First-principles data

* CuIn2PS2 (Cm): r²SCAN (remark: no self-trapped carrier was found) hole self-trapping energy 0.00 eV
* Li2Mg2Ag5(2-10) surface (P-1, No. 2): r²SCAN work function φ 3.62 eV
* NaAg5 (P6/mmm), (21-30) surface: r²SCAN surface formation energy 0.79 J m-2
* La2IrO6 (P21/c, No. 14): r²SCAN mass per unit volume 7.12 g/cm3, decomposition energy ΔEd (compound minus competing phases) -31 meV atom⁻¹, atomisation energy per atom 6.03 eV/atom
* Sb(SO4)F3(001) surface (P212121, No. 19): r²SCAN (remark: on (001), nearest to O and Sb) H2 dissociation barrier starting from the gas-phase molecule at the r2SCAN level 0.543 eV, r2SCAN saddle-point energy for H2 dissociation 0.54 eV
* VFeAs2 (P21/m): r²SCAN atomic volume 15.2 A^3/atom
* YAB (YAl3(BO3)4) (R32): r²SCAN enthalpy of formation -3.08 eV/atom
* TaMnPt6 (P4/mmm, No. 123): r²SCAN mass per unit volume 19.03 g/cm3, decomposition energy ΔEd (compound minus competing phases) 12 meV atom⁻¹, atomisation energy per atom 6.34 eV/atom, density of states at the Fermi energy 0.46 per eV per atom
* CaHf(BO3)2 (R-3, No. 148): r²SCAN+rVV10 G-modulus 63 GPa, Young's modulus E 162 GPa
* Hf7MoO16 (P1, No. 1): r²SCAN (remark: the magnetic order is undecided) largest atomic magnetic moment 1.11 Bohr magnetons, volume magnetization μ0M 0.09 T, energy by which FM order is favored over the best competing order -1 meV per magnetic atom
* Ga4SnAs2S (I-42m): the study of doping limits (r²SCAN+rVV10, against HSE06's band edges) CBM energy minus n-type Fermi-level pinning energy 0.47 eV, VBM-referenced Fermi energy at the hole-doping limit 0.55 eV
* LiBiBr4 (C2/m, No. 12): r²SCAN+D4 mass per unit volume 4.86 g/cm3, decomposition energy ΔEd (compound minus competing phases) 18 meV atom⁻¹
* ZnSnAsP (I212121): r²SCAN+rVV10 enthalpy of formation -0.25 eV/atom
* Dy2Pd2Ge3(112) surface (Cmcm, No. 63): r²SCAN Ead (intact H2, r2SCAN) -0.22 eV
* Rb2K3AuAs2 (P63/mmc, No. 194): r²SCAN enthalpy of formation -0.55 eV/atom
* famatinite Cu3SbS4 (I-42m): r²SCAN0 computed direct band gap 1.74 eV, mass per unit volume 4.72 g/cm3, decomposition energy ΔEd (compound minus competing phases) -45 meV atom⁻¹; vs experiment: band gap 0.74 eV (famatinite, 298 K), density 4.687 g/cm³ (famatinite, 299 K, X-ray density)
* m-GaTe: HSE06+D3 magnetization M 0.00 μ_B/atom
* Ca2CrNbO6 (P21/c): r²SCAN B0 183 GPa
* Li4MgHg (P21/m): r²SCAN B0 25 GPa
* Ca2IrO4 (P-62m, No. 189): r²SCAN mass per unit volume 6.65 g/cm3, decomposition energy ΔEd (compound minus competing phases) 44 meV atom⁻¹, atomisation energy per atom 5.48 eV/atom, density of states at the Fermi energy 0.18 per eV per atom
* ZrTa2N (P4/nmm, No. 129), dilute Cu solute: r²SCAN enthalpy of solution of Cu 0.87 eV, Cu solution enthalpy at saturation 0.93 eV, Cu solute misfit volume ΔV -5.7 Å3, ΔH_sol(saturation) − ΔH_sol(elemental reference) 0.07 eV
* Sc4PS3 (Pm-3m): r²SCAN enthalpy of formation -2.04 eV/atom
* LaIrSb (Pnma, No. 62): r²SCAN mass per unit volume 10.72 g/cm3, decomposition energy ΔEd (compound minus competing phases) 43 meV atom⁻¹, atomisation energy per atom 5.51 eV/atom, density of states at the Fermi energy 0.57 per eV per atom
* Zr3GaC(023) surface (Cmcm, No. 63): GGA-PBEsol surface formation energy 2.06 J m-2
* Nb5Si3 (I4/mcm), dilute Pt solute: r²SCAN enthalpy of solution of Pt -1.48 eV, Pt solution enthalpy at saturation 0.07 eV, Pt solute misfit volume ΔV 3.3 Å3
* Ba24NiV7O40 (I-4m2, No. 119): r²SCAN+U largest atomic magnetic moment 1.85 Bohr magnetons, volume magnetization μ0M 0.08 T
* SrO2 (I4/mmm): HSE06 computed direct band gap 4.67 eV
* CsNa2AuS2 (Pnnm, No. 58): G0W0 with spin-orbit coupling computed band gap 3.83 eV
* CuAlTeS (Cc), (010) surface: HSE06, as a correction to r²SCAN+rVV10 ionisation potential at the HSE06 level 5.92 eV, electron affinity χ calculated with HSE06 3.41 eV
* Cs2O2 (Immm): r²SCAN+rVV10 B0 29 GPa
* Sr2Bi2S5 (P-3m1, No. 164): DD-RSH-CAM with spin-orbit coupling computed Eg^dir − Eg (DD-RSH-CAM) 0.00 eV
* Fe3Si2O8 (P21/c): r²SCAN atomic volume 10.9 A^3/atom